* C11b CuHf₂, (102)-oriented surface: r2SCAN meta-GGA specific surface energy 2.10 J/m2
* Nb₃N₂ (R3̄c), (101̄4)-oriented surface: r2SCAN meta-GGA specific surface energy 2.56 J/m2
* W₈Sn₅O₂₂ (P6₃/m), (101̄2)-oriented surface: r2SCAN meta-GGA specific surface energy 0.68 J/m2
* rubidium cadmium bromide (Pnma), (111)-oriented surface: r2SCAN meta-GGA specific surface energy 0.19 J/m2
* MgNi2P (Pnma), (211) surface, no spin: r2SCAN meta-GGA specific surface energy 1.37 J/m2
* luzonite AlGa₃As₄ (P4̄3m), (210)-oriented surface: r2SCAN+rVV10 specific surface energy 1.06 J/m2
* Ga₇Ca₆O₁₆ (I4̄3d), (100)-oriented surface: r2SCAN meta-GGA specific surface energy 0.74 J/m2
* HfVSi (P4/nmm), (001) surface: r2SCAN meta-GGA specific surface energy 2.45 J/m2
* Tm₄Li₃Te₈ (P3̄m1), (0001)-oriented surface, a different cut: r2SCAN+rVV10 specific surface energy 0.54 J/m2
* AsTeSe₄ (C2/m), (111̄)-oriented surface: r2SCAN+D3 specific surface energy 0.28 J/m2
* Ca₂Ge₃O₈ (C2/m), (021)-oriented surface: r2SCAN meta-GGA specific surface energy 0.99 J/m2
* InMgCuTe₃ (Cm), (100)-oriented surface: r2SCAN+rVV10 (remark: may be polar) specific surface energy 0.52 J/m2
* Sn₈Be₈SbAs₁₂P₃ (C2), (110)-oriented surface: r2SCAN meta-GGA (remark: may be polar) specific surface energy 0.88 J/m2
* RuHf₇O₁₆ (P1), (001)-oriented surface: r2SCAN meta-GGA (remark: may be polar) specific surface energy 1.40 J/m2
* Li2BaAu3 (P6/mmm), (11-21) surface: r2SCAN+rVV10 specific surface energy 0.70 J/m2
* Zn₇MgAg₁₆Si₈Se₃₂ (I4̄), (101)-oriented surface: r2SCAN meta-GGA specific surface energy 0.32 J/m2